## Mn4NiIr3 (I4/mmm, No. 139)
HSE06 results
electronic DOS in a window of about ±0.2 eV centered on the Fermi energy: 0.396 states/eV per atom
degree of spin polarisation around E_F: 66.45 %
largest atomic spin magnetic moment: 3.924 μB

## TiPt3Ag2 (Cmmm, No. 65)
r2SCAN+SOC results
electronic DOS in a window of about ±0.2 eV centered on the Fermi energy: 0.419 states/eV per atom

## Co2WGe3 (P-4m2), on the lattice of Co2WSi3
r2SCAN results
electronic DOS in a window of about ±0.2 eV centered on the Fermi energy: 0.092 states/eV per atom
shear modulus (VRH average): 86.76 GPa
Hill Young's modulus E_H: 235.0 GPa
elastic stiffness constant C11: 428.4 GPa
elastic stiffness constant C12: 182.1 GPa
elastic stiffness constant C13: 192.9 GPa

## HfAlGe (Cmcm, No. 63), -0.75% biaxial strain in the (001) plane
vdW-DF-C09 results
electronic DOS in a window of about ±0.2 eV centered on the Fermi energy: 0.434 states/eV per atom

## Cu2Se3 (Cmcm)
rev-vdW-DF2 results
electronic DOS in a window of about ±0.2 eV centered on the Fermi energy: 0.478 states/eV per atom

## CrFe2Pd (Fm-3m, No. 225)
vdW-DF-C09 results
remark: not the ground state; doubtful
electronic DOS in a window of about ±0.2 eV centered on the Fermi energy: 1.962 states/eV per atom
mean magnitude of the group velocity on the Fermi surface: 1.709 10⁵ m/s
degree of spin polarisation around E_F: -29.45 %
largest atomic spin magnetic moment: 2.288 μB

## WSnPtS6 (P3m1, No. 156)
TASK results
electronic DOS in a window of about ±0.2 eV centered on the Fermi energy: 0.151 states/eV per atom

## Y4HfPt5 (P4/mmm, No. 123)
PBEsol results
electronic DOS in a window of about ±0.2 eV centered on the Fermi energy: 0.643 states/eV per atom

## Al5N3As2 (R3m, No. 160), on the lattice of Ga5N3As2
LDA (VWN) results
electronic DOS in a window of about ±0.2 eV centered on the Fermi energy: 0.151 states/eV per atom

## Sc3PdNi2 (P4/mmm, No. 123)
LDA (VWN) results
electronic DOS in a window of about ±0.2 eV centered on the Fermi energy: 0.626 states/eV per atom

## HfReS2Se2 (P-3m1, No. 164)
r2SCAN+rVV10 results
electronic DOS in a window of about ±0.2 eV centered on the Fermi energy: 0.602 states/eV per atom
degree of spin polarisation around E_F: 43.46 %
largest atomic spin magnetic moment: 1.406 μB

## full-Heusler ZrCo2Ga (Fm-3m, No. 225), -2% biaxial strain in the (001) plane
rMS-RPBEl results
electronic DOS in a window of about ±0.2 eV centered on the Fermi energy: 0.375 states/eV per atom
mean magnitude of the group velocity on the Fermi surface: 3.397 10⁵ m/s
degree of spin polarisation around E_F: 92.27 %
largest atomic spin magnetic moment: 0.698 μB
energy relative to the unstrained structure: 8.839 meV/atom
mean biaxial stress (tension positive): -4.856 GPa

## W2Si3C5 (Imm2), +3% uniaxial strain along [010]
TPSS results
remark: doubtful: the cells may differ in a second way, such as a distortion that only some of them made, so their differences needn't come from the stated change
electronic DOS in a window of about ±0.2 eV centered on the Fermi energy: 0.495 states/eV per atom

## Cr2Hf2C3 (R3m, No. 160)
vdW-DF-C09 results
electronic DOS in a window of about ±0.2 eV centered on the Fermi energy: 0.286 states/eV per atom

## ZrWS3Se (Pm), +1.5% uniaxial strain along [001]
r2SCAN+rVV10 results
electronic DOS in a window of about ±0.2 eV centered on the Fermi energy: 0.561 states/eV per atom
energy relative to the unstrained structure: 2.094 meV/atom
stress along the uniaxial loading direction (positive for tension): 2.150 GPa

## ZnBi2O6 (C2, No. 5)
r2SCAN results
electronic DOS in a window of about ±0.2 eV centered on the Fermi energy: 0.179 states/eV per atom

## URuSb2 (P4/nmm, No. 129)
HSE06 results
electronic DOS in a window of about ±0.2 eV centered on the Fermi energy: 0.438 states/eV per atom
degree of spin polarisation around E_F: 15.78 %
largest atomic spin magnetic moment: 2.144 μB

## Zr5C4 (R-3m)
PBEsol results
electronic DOS in a window of about ±0.2 eV centered on the Fermi energy: 0.406 states/eV per atom

## HfZr2TiN2 (Pm, No. 6)
PBEsol results
electronic DOS in a window of about ±0.2 eV centered on the Fermi energy: 0.480 states/eV per atom

## Ge3C2 (I-4m2, No. 119), at 6 GPa
r2SCAN+rVV10 results
electronic DOS in a window of about ±0.2 eV centered on the Fermi energy: 0.298 states/eV per atom

## V5Te2 (I4/mmm)
rVV10 results
electronic DOS in a window of about ±0.2 eV centered on the Fermi energy: 1.021 states/eV per atom
shear modulus (VRH average): 30.64 GPa
Hill Young's modulus E_H: 80.46 GPa
elastic stiffness constant C11: 177.0 GPa
elastic stiffness constant C12: 67.92 GPa
elastic stiffness constant C13: 30.06 GPa

## VRuGa (P63/mmc, No. 194), on the lattice of VNiGa
LDA results
electronic DOS in a window of about ±0.2 eV centered on the Fermi energy: 0.604 states/eV per atom

## Ti4CN3 (Cmmm, No. 65)
AM05 results
electronic DOS in a window of about ±0.2 eV centered on the Fermi energy: 0.368 states/eV per atom

## Ti3GaC (Pm-3m, No. 221), +3% biaxial strain in the (001) plane
LDA results
electronic DOS in a window of about ±0.2 eV centered on the Fermi energy: 0.733 states/eV per atom

## SrYMg4Co2 (Amm2, No. 38), on the lattice of SrYMg4Pt2
r2SCAN results
electronic DOS in a window of about ±0.2 eV centered on the Fermi energy: 0.624 states/eV per atom
degree of spin polarisation around E_F: -19.48 %
largest atomic spin magnetic moment: 1.841 μB

## NbTi2SSe5 (P3m1, No. 156), +3% biaxial strain in the (0001) plane
HSEsol results
electronic DOS in a window of about ±0.2 eV centered on the Fermi energy: 0.312 states/eV per atom

## Ta2CrMn3 (R-3m, No. 166), spins parallel
r2SCAN+SOC results
electronic DOS in a window of about ±0.2 eV centered on the Fermi energy: 0.788 states/eV per atom
largest atomic spin magnetic moment: 1.943 μB
largest single-atom μ_orb (magnitude): 0.023 μB

## Sc2Ru3Co (R-3m, No. 166), +2% uniaxial strain along [0001], other dimensions held
WC results
electronic DOS in a window of about ±0.2 eV centered on the Fermi energy: 0.934 states/eV per atom
degree of spin polarisation around E_F: -24.60 %
largest atomic spin magnetic moment: 0.574 μB

## Li3CoC4 (Immm)
HSE06 results
electronic DOS in a window of about ±0.2 eV centered on the Fermi energy: 0.046 states/eV per atom
degree of spin polarisation around E_F: -0.53 %
largest atomic spin magnetic moment: 0.499 μB

## Mg2Ge (magnesium germanide) (P-62m, No. 189)
PBEsol results
electronic DOS in a window of about ±0.2 eV centered on the Fermi energy: 0.241 states/eV per atom
ΔE relative to Fm-3m: 42.84 meV/atom

## Ag3PSe4 (P-43m, No. 215)
r2SCAN results
electronic DOS in a window of about ±0.2 eV centered on the Fermi energy: 0.121 states/eV per atom

## WNi5Al4 (P4/mmm, No. 123)
HSEsol results
electronic DOS in a window of about ±0.2 eV centered on the Fermi energy: 0.423 states/eV per atom